OH⁻ + GeCl fragmentation channel of gas-phase GeCl(OH)⁻ / ωB97M-V//ωB97X-D3(BJ) (remark: not checked against measurements) / D(0 K) 3.48 eV
fragmentation of gaseous GaF2(OH)⁺ to GaF(OH)⁺ and a neutral F atom / ωB97M-V//ωB97X-D3(BJ) (remark: not checked against measurements) / D(0 K) 1.80 eV
gas-phase dissociation Mo(NtBu)(NMe2)2⁺ → Mo(NMe2)2⁺ + NtBu / ωB97M-V//ωB97X-D3(BJ) (remark: not checked against measurements) / D(0 K) 4.76 eV
the gas-phase dissociation ZrCl(NH2)2⁻ → Zr(NH2)2 + Cl⁻ / ωB97M-V//ωB97X-D3(BJ) (remark: not checked against measurements; a ground state's spin is unsure; spin-contaminated) / D(0 K) 2.36 eV
gas-phase dissociation Mo(NMe2)4⁺ → Mo(NMe2)3⁺ + NMe2 / ωB97M-V//ωB97X-D3(BJ) (remark: not checked against measurements; a ground state's spin is unsure) / D(0 K) 3.37 eV
F⁻ formation from gas-phase TaF5(PH3)⁻ by neutral loss of TaF4(PH3) / ωB97M-V//ωB97X-D3(BJ) (remark: not checked against measurements) / D(0 K) 3.71 eV
gas-phase dissociation GeH3(NEt2)⁺ → GeH3 + NEt2⁺ (rearranged) / ωB97M-V//ωB97X-D3(BJ) (remark: not checked against measurements) / D(0 K) 0.50 eV
the gas-phase dissociation ReOCl⁺ → ReCl⁺ + O / ωB97M-V//ωB97X-D3(BJ) (remark: not checked against measurements; includes a large, rough spin-orbit shift) / D(0 K) 5.43 eV
the gas-phase dissociation Al(O)H⁺ → AlH + O⁺ / ωB97M-V//ωB97X-D3(BJ) (remark: not checked against measurements) / D(0 K) 9.23 eV
gas-phase fragmentation of precursor ion Fe(C2H4)(CO)3⁺ to product ion Fe(CO)3⁺ and neutral C2H4 / ωB97M-V//ωB97X-D3(BJ) (remark: not checked against measurements; far from the other functionals; a ground state's spin is unsure) / D(0 K) 1.27 eV
the gas-phase dissociation O3⁻ → O2⁻ + O, parent molecule: ozone / ωB97M-V//ωB97X-D3(BJ) (remark: not checked against measurements) / D(0 K) 2.69 eV
the gas-phase dissociation Ti(allyl)Cl3⁻ → TiCl3⁻ + allyl / ωB97M-V//ωB97X-D3(BJ) (remark: not checked against measurements) / D(0 K) 2.10 eV